Formula  Symmetry  System  Theory  ∫(ρ↑ − ρ↓) dV over the atom's Voronoi cell [electrons]
monoclinic HfO2  P21/c  Si on Hf's site next to Zr on Hf's site, charge -1, spin 1/2, about C1 symmetry, nucleus: Si with 3 O at 1.67 to 1.70 Å, part of the defect and with the most spin  DD-PBE0 on HSE06 geometries  0.607